{"formula": "silyl-transfer reaction HfCl4 + Si2H6 → Hf(SiH3)Cl3 + SiH3Cl in the gas phase", "xc": "ωB97X-D3(BJ)", "change in entropy from reactants to products at 298 K and 1 bar [J/(mol K)]": 18.7, "zero-point vibrational energy contribution to the heat of reaction [kJ mol⁻¹]": 0.1}